First-principles data

We ran r2SCAN on LaCo2SbAs (P4/nmm) and found that its magnitude of C_Q(Sb) is 29.6 MHz, its max. NQR freq. (Sb) is 8.63 MHz, its EFG V_zz (As) is -7.31 ×10²¹ V/m², its As-site field-gradient asymmetry parameter is 0.39, its magnitude of C_Q(As) is 55.0 MHz and its max. NQR freq. (As) is 28.2 MHz.
When Ba2Ga2Ge2As (C2/m) is calculated with r2SCAN, the magnitude of C_Q(Ga) is 16.0 MHz, the max. NQR freq. (Ga) is 8.11 MHz, the EFG V_zz (Ge) is -3.06 ×10²¹ V/m², the Ge-site field-gradient asymmetry parameter is 0.32, the magnitude of C_Q(Ge) is 14.5 MHz and the max. NQR freq. (Ge) is 2.40 MHz.
We ran r2SCAN+U on Ba2FeSbO6 (Fm-3m) and found that its magnitude of C_Q(O) is 6.74 MHz and its max. NQR freq. (O) is 2.02 MHz.
We ran r2SCAN on Sc3Ru2Cu (Cmmm) and found that its magnitude of C_Q(Cu) is 12.7 MHz and its max. NQR freq. (Cu) is 6.37 MHz.